First-principles data

- Be and Hf co-doped wurtzite GaN (4.17% and 4.17% of cation sites, respectively), stress-free, one quasi-random Ga44Be2Hf2N48 cell, uniform polarization reversal through the layered hexagonal structure: r²SCAN+rVV10 average anion displacement relative to the cations 1.265 Å, effective charge of an anion over its travel -2.97 e
- scission by aqueous HF2⁻ of the Ge–N bond in a GeF3-NH2 cluster modeling the oxidized surface of germanium nitride, 3 further explicit waters, etchant at 1 mol/L, associative path: ωB97M-V/SMD//B3LYP-D4 (remark: this method missed its lab check; no saddle was found, so a constrained structure stands in for it) ΔG‡(TS1) vs. separated reactants (Ge–O formation, 25 °C) 30.3 kJ/mol
- pristine Si(100) in the p(2×2) asymmetric-dimer structure, band of the C-H stretch of CH3 bonded to N (the lower in wavenumber of 2 such; one mode per cell) at the reacting site after the step HfCp(NMe2)3 → Hf(C5H5)(NMe2)2* + NMe2*, 1.2 nm² cell: GGA-PBEsol (remark: not checked against measurements; the product may have lower forms; rough, from few k-points) IR intensity per cell summed over both in-plane directions 250 km/mol
- amorphous oxide with a metal composition of In:Ga:Zn = 3:2:1, Ga atom (neighbours O at 1.82, 1.93, 2.00 and 2.15 Å; H at 1.62 Å; nearest metal In at 2.92 Å; 1.62 Å from the defect) at an O vacancy holding one H (charge +1; as H on metal; the missing O was bonded to 2 In, 1 Ga and 1 Zn; nearest metals Ga at 1.8 Å, Zn at 2.1 Å, In at 2.2 Å, In at 2.5 Å and In at 3.4 Å): r²SCAN ΔSCF (remark: not checked against measurements; a learned potential made the glass; without the cell's charged background, about 0.2 eV higher per unit of positive charge) ΔBE(Ga 2p) relative to the Ga mean in the defect-free film 0.07 eV
- zero-bias junction of w-Al0.67Sc0.33N(0001) with Ir-terminated IrAl(001) on both sides, 8 cation planes thick, ordered alloy with zigzag chains of the rarer cation, CsCl-type IrAl strained to fit the film, abrupt single-domain model, polarized from bottom to top, with one N moved from the film's outermost layer into the electrode at the bottom interface, one per 83 Å², neutral cell, planes counted from the interface that the polarization points away from: r²SCAN+rVV10 (remark: not checked against measurements; the electrode is strained by up to 5.7%) local density of states at the Fermi energy in cation plane 1 0.020 per eV per cation, local density of states at the Fermi energy in cation plane 2 0.0019 per eV per cation, local density of states at the Fermi energy in cation plane 3 0.00024 per eV per cation, local density of states at the Fermi energy in cation plane 4 8.9e-05 per eV per cation, local density of states at the Fermi energy in cation plane 5 0.00040 per eV per cation, local density of states at the Fermi energy in cation plane 6 0.0018 per eV per cation
- c-In2O3, Ti–N defect pair (Ti_{In}–N_{O}), charge +3, spin 1/2, on the In site with 6 O at a mean 2.19 Å, about C1 symmetry, nucleus: In with 5 O at 2.11 to 2.18 Å, 2.63 Å from the atom with the most spin: PBEsol on HSE06 geometries (remark: the isotropic part lacks core polarization) indium-115 isotropic HFC constant -18.7 MHz, ¹¹⁵In anisotropic HF coupling A_aniso (A∥ = A_iso + 2A_aniso) 7.16 MHz
- H loss from adsorbed NH3 to give NH2* and H* on Rh(211) after preadsorption of 1.7 C5H5 per nm², 1.78 nm² cell: r²SCAN+rVV10//rev-vdW-DF2 (remark: not checked against measurements; the search may have missed a lower arrangement of the layer; the slab's lower magnetic state isn't used) energy change of the surface reaction, each species adsorbed on its own -0.59 eV
- hydroxylated α-cristobalite SiO2(101) (single silanols, 4.9 OH/nm²), reaction O-H* + SnMe4 → O-SnMe3* + CH4 (first ligand exchange), 1.63 nm² cell: transition-state theory on rev-vdW-DF2//r²SCAN+rVV10 (remark: r2SCAN+rVV10 missed its lab check on barriers) log10(kf/s⁻¹) at 100 °C starting from the adsorbed pre-reaction complex -1.0, log10(kf/s⁻¹) at 200 °C starting from the adsorbed pre-reaction complex 1.6, log10(kf/s⁻¹) at 300 °C starting from the adsorbed pre-reaction complex 3.4, log10(kf/s⁻¹) at 400 °C starting from the adsorbed pre-reaction complex 4.6
- AlN in F-43m, (110) cleavage, cut between atomic planes 1.54 Å apart, with Al and N outermost on both sides: r²SCAN decohesion energy without relaxation at a separation of 1.05 Å beyond the equilibrium interplanar spacing 3.870 J/m2, decohesion energy without relaxation at a separation of 1.4 Å beyond the equilibrium interplanar spacing 4.821 J/m2, decohesion energy without relaxation at a separation of 1.9 Å beyond the equilibrium interplanar spacing 5.594 J/m2, decohesion energy without relaxation at a separation of 2.6 Å beyond the equilibrium interplanar spacing 6.045 J/m2, decohesion energy without relaxation at a separation of 3.6 Å beyond the equilibrium interplanar spacing 6.233 J/m2, decohesion energy for complete rigid separation 6.282 J/m2
- HfZrO4 in Pc, La on Hf's site next to interstitial H, polar orthorhombic phase, Hf and Zr in alternate (001) planes, charge -1, spin 1/2, about C1 symmetry, nucleus: Hf with 7 O at 2.07 to 2.20 Å, 3.39 Å from the atom with the most spin: HSE (remark: hardly checked against measurements for such a metal; this charge is never the stable one; the isotropic part lacks core polarization) ¹⁷⁷Hf A-tensor eigenvalue of smallest magnitude -2.29 MHz, ¹⁷⁷Hf A-tensor eigenvalue of intermediate magnitude -6.73 MHz, ¹⁷⁷Hf HFC principal value Aii (greatest in magnitude) -7.65 MHz
- IrSi in Pnma, Cu migration by the vacancy mechanism, on Ir's site, paired with a vacancy of Ir, axes b < a < c: r²SCAN (remark: not checked against measurements) Eb(solute–vacancy), with Eb > 0 for attraction 0.06 eV
- GaF3(01-12) at its sixfold site, reaction Ga* + F* + SiBr4(g) → GaBr* + SiFBr3(g) at a top Ga atom (originally bonded to 6 F), 2.01 nm² cell: r²SCAN+rVV10 (remark: not checked against measurements) ligand-uptake reaction energy -0.87 eV
- bare wurtzite ZnO(10-10), ordered monolayer of the phosphonic acid C11H23O3P (R-PO(OH)2 → RPO3H* + H*, R = undec-10-enyl, H* on a surface anion), 2.98 molecules per nm², 1 per cell: rev-vdW-DF2 (remark: this kind of calculation missed its lab check; such tilts were far too large) chain tilt with respect to the substrate normal 55 °
- hydroxylated monoclinic HfO2(-111), with 2.3 terminal OH and 2.3 bridging OH per nm², reaction O-H* + ZnCl2 → O-ZnCl* + HCl (first ligand exchange), 1.31 nm² cell: HSE06-D3(BJ)//r²SCAN+rVV10 (remark: r2SCAN+rVV10 missed its lab check on barriers; the path ends above the lowest product, and the step's own rise may be far lower) overall Ea (max. rise from any state to a later state, incl. desorption) 3.00 eV
- amorphous In-Ga-Zn oxide (In:Ga:Zn = 2:1:3), O atom (bonded to 1 In, 2 Ga and 1 Zn; 2.76 Å from the defect) at interstitial H (charge -1; as a hydroxyl; nearest metals Zn at 2.4 Å, Ga at 2.5 Å, Ga at 2.5 Å, Ga at 2.6 Å and Zn at 3.3 Å): HSE06 on r²SCAN geometries (remark: such values missed their lab check; a learned potential made the glass; metals trap two of the electrons, and in HSE06 such forms are almost never as stable as charge +1; includes a lasting rearrangement of the glass) ¹⁷O quadrupole coupling C_Q (eQV_zz/h) -4.21 MHz
- theta-Al2O3, Mg–Mg defect pair (Mg_{Al}–Mg_{Al}), in its lowest form at each charge: HSE (remark: its two charges lie on unlike sites or axes; not checked against measurements) charge-state transition level (+1/0) referenced to the VBM 0.52 eV, pressure coefficient of ε(+1/0) − EV -9 meV/GPa, pressure coefficient of the (+1/0) transition level relative to the conduction band, as depth below the CBM 54 meV/GPa
- one N atom on suspended monolayer h-BN containing a six-atom single-ring pore edged by 6 atoms, each terminated with one H, where it lands: RPBE-D3(0) on r²SCAN+rVV10 geometries net spin magnetic moment μs 1 Bohr magnetons
- Co diffusion along the (11-24)[1-100] symmetric tilt grain boundary in hcp Ru: r²SCAN (remark: this method missed its lab check) energy difference between substitutional Co and the most stable state of Co there 0.00 eV, energy of the Co_Ru–V_Ru pair relative to the most stable Co state there 1.41 eV, relative energy of the Co interstitial or interstitialcy, referenced to the most stable Co state there 0.30 eV
- cubic diamond (C), substitutional Y impurity (Y_{C}), charge +1, no free-carrier scattering, 1e20 defects/cm³: r²SCAN + T-matrix and Boltzmann transport (remark: this method missed its lab check on dopants that give free carriers; rough, as its electronic state depends on the k-points; rough, as a distortion around the defect is nearly unstable; its structure depends on the supercell's size) κL (300 K, defect mass perturbation only) 565 W/m-K, κL (300 K, defect IFC perturbation only) 440 W/m-K
- H2SO5-induced oxidation in water of the Si–Ge linkage in a Si(GeH3)2(OH)–GeH3 cluster representing SiGe, 3 further explicit waters, etchant at 1 mol/L, its parts already together, multistep oxidation: ωB97M-V/C-PCM//B3LYP-D4 (remark: this method missed its lab check; the change with temperature is unreliable; ωB97M-V's barriers for Ge and SiGe are far above those from measured etch rates) base-10 logarithm of the per-bond Eyring rate in s⁻¹ at 80 °C and a pre-associated etchant concentration of 1 mol L⁻¹ -1.1, base-10 logarithm of the per-bond Eyring rate in s⁻¹ at 130 °C and a pre-associated etchant concentration of 1 mol L⁻¹ -0.4
- elementary step MoCl5* → MoCl4* + Cl* on Si-covered Mo(321) with 5.4 preadsorbed Si atoms per nm², 1.11 nm² cell: harmonic transition-state theory on optB88-vdW//rev-vdW-DF2 (remark: the same calculation in rev-vdW-DF2 missed its lab check on clean surfaces' barriers; may be too fast, as any rise to the separated fragments isn't counted) log₁₀ of the surface reaction probability per collision from the gas phase at 300 °C 0.0
- amorphous oxide with a metal composition of In:Ga:Zn = 2:3:1, O atom (bonded to 1 In and 2 Ga; 3.67 Å from the defect) at interstitial H (charge -1; as a hydroxyl; nearest metals Ga at 2.4 Å, Ga at 2.8 Å, Zn at 2.8 Å, In at 2.9 Å and In at 3.1 Å): r²SCAN (remark: not checked against measurements; a learned potential made the glass; it may ionize in a larger cell; metals trap two of the electrons, and in HSE06 such forms are almost never as stable as charge +1; includes a lasting rearrangement of the glass; without the cell's charged background, about 0.2 eV higher per unit of positive charge; with the core hole its sign may differ) O 1s XPS binding energy shift (initial-state approximation) referenced to the mean of all O sites in the defect-free film 0.70 eV, change in the atom's initial-state O 1s binding energy on introducing the defect 0.13 eV
- 3C-GaP, P antisite on the Ga site (P_{Ga}), charge 0, C3v symmetry, local vibrational mode: the highest of 3, 2-fold degenerate: r²SCAN harmonic wavenumber 449 cm^-1, harmonic frequency calculated in the 64-atom host supercell with one k-point 455 cm^-1
- oxygen vacancy close to the interface between nitrided SiO2 and Si(001), 1.1 Å into the amorphous SiO2 from interface 1, at a site bonded to 2 Si: HISS (remark: one site in one model; the same calculation in HSE06 missed its lab check) effective correlation energy U (negative for negative-U behavior), charge state +1 -2.16 eV